DFT results

crystal & symmetry & method & remark & V/N [A^3/atom] \\
\hline
Al3GaP4 & P-43m & DFT-PBE & - & 20.9 \\
ordered TiBr1.5Cl2.5 & P1, triclinic & PBE+D3(BJ) & - & 26.6 \\
Ge8Mo2NiTi & Pm, monoclinic & PET-OMat-S (machine-learned potential) & - & 16.2 \\
Be2CdHgS4 & P3m1, trigonal & PET-OMat-S+D3(BJ) (machine-learned potential) & - & 19.3 \\
O6Si2Sn & C2, monoclinic & rigid-ion Morse (force field) & - & 14.8 \\
Ga3InP2Sb2 & Fmm2, orthorhombic & PET-MAD-S 1.6 (machine-learned potential) & - & 25.7 \\
Ti3AlO6 & R3 & DFT-PBEsol & - & 9.8 \\
Li2BiNbO6 & R-3 & SevenNet-l3i5 (machine-learned potential) & - & 11.7 \\
O4TaTi & Pmma, orthorhombic & PET-OMat-S (machine-learned potential) & doubtful: it relaxed to a cell whose proportions differ from the given one's by over 8% & 18.5 \\
Al4Sb3N & P-43m & MACE-MPA-0 (machine-learned potential) & - & 23.4 \\
CoAgCu2Al6 & P3m1 & DFT-PBEsol & - & 14.9 \\
L12 AuPd3 & Pm-3m & PET-OMat-S (machine-learned potential) & - & 15.9 \\